Computed values

Formula, Symmetry, Theory, Remark, ScSiSe3–ScGeSe3 mixing energy (R-3 endmembers as reference) [meV per atom]
Sc2SiGeSe6, "R3, #146", MS2, doubtful: it includes the strain energy of another functional's geometry, 2.362